DFT results

With LAK on r2SCAN geometries, we obtain for a Ga atom (bonded to 4 O; 3.32 Å from the defect) at an O vacancy holding one H (charge +1; as H on metal; the missing O was bonded to 2 In, 1 Ga and 1 Zn; nearest metals Ga at 1.8 Å, Zn at 2.2 Å, In at 2.6 Å, In at 2.8 Å and Ga at 3.3 Å) in amorphous InGaZnO₄ quenched at 270 K/ps (remark: such values missed their lab check; a learned potential made the glass) a ⁷¹Ga C_Q of 13.6 MHz.